Computed values

Q: What does RPBE ΔSCF on r2SCAN+rVV10 geometries give for a surface Al atom (bonded to 9 Al, and to N of the adsorbate; 0.1 Å above the adsorbate-free surface's top heavy atom; one of 2 alike) beside the adsorbed product of the step NH3 → NH2* + H* (NH3 dissociates at a bond to H) on adsorbate-free Al(111) (coverage 0.91 per nm²) (remark: its lab check passed, but had no case like this; the product may have lower forms)?
A: The BE(Al 2p3/2) relative to the Fermi edge with single-line experimental calibration is 73.05 eV and the ΔE_B(Al 2p3/2) relative to the substrate line is 0.41 eV.